Calculated properties

1. A15 Ti3Pt, tungsten at the platinum position (W_Pt), 1 out of 8: r²SCAN lattice parameter a 5.031 Å, average distance from the dopant site to its 12 nearest neighbors 2.816 Å, relative variation of the volume per atom 0.525 %
2. Fe2Co (P-6m2): PBEsol cell volume per atom 9.8 Å³ per atom
3. In3As2Sb (Cmc21), (110) surface, 8.6 Å film: r²SCAN surface energy σ 0.44 J m⁻²
4. Ni3Si (Pm-3m), Bi substituting for Ni, 1 in 24: PBEsol N(E) within ~0.4 eV of E_F 0.593 states/eV per atom
5. La6NiSn2 (Fm-3m), (111) surface plane, 11.7-Å-thick slab: r2SCAN+rVV10 N(E) within ~0.2 eV of E_F 1.279 states/eV per atom
6. Tl2TiCl2Br4 (C2/m): HSE06 cell volume per atom 31.1 Å³ per atom
7. InSb-IV (Cmcm): HSE06 N(E) within ~0.4 eV of E_F 0.285 states/eV per atom
8. SrCu3 (R-3m): MACE-MPA-0 (machine-learned potential) cell volume per atom 20.4 Å³ per atom